DFT results

When the step RuF5* + Zn* → RuF4* + ZnF* on Ru(0001) with a preadsorbed Zn coverage of 15.7 nm⁻² (surface cell area 1.02 nm²) is calculated with optB88-vdW//rev-vdW-DF2 (remark: the same calculation in rev-vdW-DF2 missed its lab check on clean surfaces' barriers; an adsorbed state may be short-lived; it may split as it lands; the barrier may be too low, as DFT didn't follow the whole path; no saddle, as the path falls straight to the products), the forward barrier on the proposed reaction coordinate, measured from the reactants adsorbed apart from each other is 0.02 eV.
When the reaction AlF* + H* → Al* + HF* on Pt(111) is calculated with optB88-vdW//rev-vdW-DF2 (remark: the same calculation in rev-vdW-DF2 missed its lab check; no saddle, and the path may rise further; the top lies below the separated reactants or products), the forward barrier on the proposed reaction coordinate, measured from the reactants adsorbed apart from each other is 2.22 eV.